DFT results

Ca2TeF2 (P-3m1) / r2SCAN / bulk modulus 52 GPa
SrC3Br (P-3m1) / r2SCAN / bulk modulus 49 GPa